| crystal | symmetry | method | result |
|---|---|---|---|
| Ca-Sc-Pd compound CaSc3Pd4 | No. 123 | r2SCAN | modulus of rigidity (G) 36.1 GPa; Young's modulus E 96.1 GPa; lateral contraction ratio ν 0.33; ρ 6.62 g/cm³; bulk modulus 95.0 GPa; elastic anisotropy index Aᵁ 0.10 |
| Tc2N (technetium nitride) | No. 194 | r2SCAN | formation energy from the elements -0.21 eV per atom |
| Na2SrNpF8 (sodium strontium neptunium fluoride) | No. 119 | r²SCAN+U | Js 0.20 T |
| Y2TaRu3 | Cmmm | r2SCAN | mean interband ε″ (800–2500 nm) 25 |
| La2Sc2As2O | No. 139 | r2SCAN | formation energy from the elements -1.94 eV per atom |
| Ba4As2Te | No. 141 | r²SCAN+rVV10 shifted to the HSE06 gap | ordinary refractive index at 589 nm 3.05; refractive index along the c axis at 589 nm 3.64 |
| ZrSiSb2 | No. 6 | r2SCAN | elastic stiffness constant C46 -6.8 GPa |
| Hf2TiAgN (hafnium titanium silver nitride) | No. 123 | r2SCAN | L* (CIELAB colour) 76; a* coordinate in CIELAB color space 1; CIELAB b* 0.00; C*ab 1 |
| Mg-Ni-Pt-Ga compound MgNiPtGa | No. 119 | r2SCAN | ħω_p (intraband, unscreened) 6.43 eV; minimum unscreened plasma energy over polarizations 5.11 eV; lowest plasmon energy 17.32 eV; localised surface plasmon Q factor (−ε1/ε2) for 633 nm light 0.39; solar absorptivity of the opaque material 37 %; T_vis of a 10 nm film 33 % |
| CaTiGeO5 | No. 15 | r2SCAN | elastic stiffness constant C46 39.5 GPa |
| Sr2PtGaN (strontium platinum gallium nitride) | No. 11 | r2SCAN | modulus of rigidity (G) 16.9 GPa; Young's modulus E 45.7 GPa; lateral contraction ratio ν 0.35; ρ 6.63 g/cm³; bulk modulus 46.0 GPa; elastic anisotropy index Aᵁ 1.8 |
| Cs2CrVBr6 (cesium chromium vanadium bromide) | No. 12 | r²SCAN+U+rVV10 | volume 31.2 Å3/atom |
| Rb2CaSnBr6 (rubidium calcium tin bromide) | No. 14 | r²SCAN+rVV10 | average Rb Bader charge 0.86 e; average Ca Bader charge 1.56 e; average Sn Bader charge 1.22 e; average Br Bader charge -0.75 e |
| TlMnAuCl6 (thallium manganese gold chloride) | No. 5 | r²SCAN+U+rVV10 | net magnetic moment μ 0.00 μB/atom |
| SrAu2GaAl | P4/nmm | r2SCAN | Ga quadrupolar coupling magnitude 13.1 MHz; maximum gallium nuclear quadrupole resonance (NQR) frequency 6.57 MHz; electric field gradient Vzz at Al -0.37 ×10²¹ V/m²; asymmetry parameter of the electric field gradient at Al 0.00; Al quadrupolar coupling magnitude 1.31 MHz; maximum aluminum nuclear quadrupole resonance (NQR) frequency 0.393 MHz |
| Ba5SrAg2 | Immm | r2SCAN | minimum Ba–Ag interatomic distance 3.43 angstrom; minimum Ba–Sr interatomic distance 4.43 angstrom |
| La-Rh-Zn compound La2Rh2Zn | No. 15 | r2SCAN | electric field gradient Vzz at Zn -7.14 ×10²¹ V/m²; asymmetry parameter of the electric field gradient at Zn 0.34; Zn quadrupolar coupling magnitude 21.1 MHz; maximum zinc nuclear quadrupole resonance (NQR) frequency 6.18 MHz |
| Nb3Ni4Ge4 (niobium nickel germanide) | No. 71 | r2SCAN | Nb-4d N(EF) per eV per Nb atom 1.53; Ni-3d N(EF) per eV per Ni atom 0.84; Ge-4s N(EF) per eV per Ge atom 0.033; Ge-4p N(EF) per eV per Ge atom 0.19 |
| Hf-Co-Ir compound Hf2CoIr | No. 225 | r2SCAN | modulus of rigidity (G) 72.6 GPa; Young's modulus E 193 GPa; lateral contraction ratio ν 0.33; ρ 15 g/cm³; bulk modulus 185 GPa; elastic anisotropy index Aᵁ 0.14 |
| Ca-Ta-Ru compound CaTaRu2 | No. 123 | r2SCAN | average Ca Bader charge 1.21 e; average Ta Bader charge 1.33 e; average Ru Bader charge -1.27 e |
| Ba-Mg-In compound BaMg5In2 | No. 71 | r2SCAN | elastic stiffness constant C44 12.9 GPa; elastic stiffness constant C55 32.7 GPa; elastic stiffness constant C66 29.8 GPa |
| CuAu2Br6 (copper gold bromide) | No. 14 | r²SCAN+rVV10 | electric field gradient Vzz at Cu -9.05 ×10²¹ V/m²; asymmetry parameter of the electric field gradient at Cu 0.03; Cu quadrupolar coupling magnitude 48.1 MHz; maximum copper nuclear quadrupole resonance (NQR) frequency 24.1 MHz |
| Pb2As3O6Br | No. 11 | r2SCAN | calculated direct gap Eg,dir with spin-orbit coupling included 3.44 eV |
| YNi4Pt | F-43m | r2SCAN | Y-4d N(EF) per eV per Y atom 0.44; Ni-3d N(EF) per eV per Ni atom 1.13; Pt-5d N(EF) per eV per Pt atom 0.59 |